Simulation summary

BiSbO4 (space group I41/a) by DFT (r2SCAN) → harmonic mean of the directional hole effective masses 1.426 mₑ
Cs₂SiCl₅Br (space group I4mm, #107) by DFT (r2SCAN) (remark: doubtful) → harmonic mean of the directional hole effective masses 1.669 mₑ
Ba₂ScNaO₄ (space group P4/mmm, #123) by r2SCAN+D3(BJ)-ATM → harmonic mean of the directional hole effective masses 0.910 mₑ
CaSiF₆ (space group R3̄, #148) by vdW-DF3-opt1 (remark: doubtful) → harmonic mean of the directional hole effective masses 7.200 mₑ
NaGaPbO₄ (space group I4̄, #82) by DFT-PBEsol → harmonic mean of the directional hole effective masses 1.031 mₑ, shear modulus (VRH average) 14.02 GPa, Hill-averaged Young's modulus 37.26 GPa, c11 75.01 GPa, c12 32.43 GPa
InGa3TeSe2S (space group Cm) by r2SCAN+D3(BJ) → harmonic mean of the directional hole effective masses 0.379 mₑ, highest Gamma-point phonon wavenumber of the calculated cell 307.8 cm-1, enthalpy of mixing ΔH_mix from the Cm end members In₄TeSe₂S and Ga₄TeSe₂S 8.641 meV/atom
Li₂BeSi (space group F4̄3m, #216) by SCAN → harmonic mean of the directional hole effective masses 0.124 mₑ
RbNa₂OCl (space group P4/mbm, #127) by DFT (r2SCAN) (remark: doubtful) → harmonic mean of the directional hole effective masses 1.460 mₑ
Ba₂MnH₇ (space group Cm, #8) by WC → harmonic mean of the directional hole effective masses 5.393 mₑ
Sr₂V₂O₇ (space group C2/m, #12) by DFT-PBEsol → harmonic mean of the directional hole effective masses 2.819 mₑ, shear modulus (VRH average) 23.63 GPa, Hill-averaged Young's modulus 63.15 GPa, ν (Hill average) 0.336, longitudinal wave speed c_L in a polycrystal 5.146 km s⁻¹
Cs3RbN6I2 (space group P4) by DFT-PBEsol (remark: doubtful) → harmonic mean of the directional hole effective masses 1.414 mₑ
ordered AlP₀.₂₅As₀.₇₅ (space group Amm2, #38) by optB88-vdW → harmonic mean of the directional hole effective masses 0.265 mₑ
KLaAg₂I₆ (space group R3, #146) by DFT (r2SCAN) (remark: doubtful) → harmonic mean of the directional hole effective masses 1.063 mₑ
HfAuIn (space group F4̄3m, #216) by TASK → harmonic mean of the directional hole effective masses 0.450 mₑ
Zn3PbTe4 (space group P-43m) by DFT (r2SCAN) (remark: doubtful: the gap is so narrow that the bands may be inverted) → harmonic mean of the directional hole effective masses 0.517 mₑ
SrHfNbVO8 (space group Cm) by DFT-PBEsol → harmonic mean of the directional hole effective masses 2.388 mₑ, shear modulus (VRH average) 27.31 GPa, Hill-averaged Young's modulus 69.83 GPa, highest Gamma-point phonon wavenumber of the calculated cell 941.4 cm-1, enthalpy of mixing ΔH_mix from the C2/m end members SrHfV₂O₈ and SrHfNb₂O₈ 4.750 meV/atom, ν (Hill average) 0.279
Cs₂SrMnI₄Br₂ (space group I4/mmm, #139) by HSEsol (remark: doubtful) → harmonic mean of the directional hole effective masses 0.662 mₑ
TlInRuH₆ (space group P312, #149) by DFT (r2SCAN) (remark: doubtful) → harmonic mean of the directional hole effective masses 2.694 mₑ
CaWSeO₃ (space group P1, #1) by TASK (remark: doubtful) → harmonic mean of the directional hole effective masses 0.935 mₑ
MgLu₂SiO₆ (space group R3̄, #148) by SCAN+rVV10 (remark: doubtful) → harmonic mean of the directional hole effective masses 2.175 mₑ
NaLiMgTe₂ (space group I4̄m2, #119) by DFT-PBEsol → harmonic mean of the directional hole effective masses 0.531 mₑ
CdBe₇S₅Se₃ (space group P3m1, #156) by DFT-PBEsol → harmonic mean of the directional hole effective masses 0.666 mₑ
ordered Zn₂AsI₀.₅Br₀.₅ (space group I4̄, #82) by DFT (r2SCAN) → harmonic mean of the directional hole effective masses 0.621 mₑ, highest Gamma-point phonon wavenumber of the calculated cell 296.5 cm-1, enthalpy of mixing ΔH_mix from the I4̄2d end members Zn₂AsBr and Zn₂AsI 4.898 meV/atom
Al₂HfO₅ (space group C2/c, #15) by DFT (r2SCAN) → harmonic mean of the directional hole effective masses 1.287 mₑ